Calculated properties

r2SCAN+U shifted to the HSE06 gap gives Fe3Al5O12 (space group C2/m) a refractive index at 589 nm for light polarized at 17° to a of 1.93, a real part of the refractive index for E ∥ b at 589 nm of 1.94 and a refractive index at 589 nm at 17° to the c axis of 1.95.
r²SCAN gives orthorhombic YCuSnSe2S (space group Cmcm, #63) a Sn-site V_zz of -4.24 ×10²¹ V/m², an EFG asymmetry (Sn) of 0.15, a Se-site V_zz of -4.16 ×10²¹ V/m², an EFG asymmetry (Se) of 0.94, a S-site V_zz of -6.14 ×10²¹ V/m² and an EFG asymmetry (S) of 0.62.